First-principles data

Within r²SCAN+rVV10//rev-vdW-DF2, SiClCH3(ads) → SiCH3(ads) + Cl(ads) on the Cu(111) surface (remark: the same calculation in rev-vdW-DF2 missed its lab check) is found to have an activation barrier from the adsorbed reactant of 0.22 eV.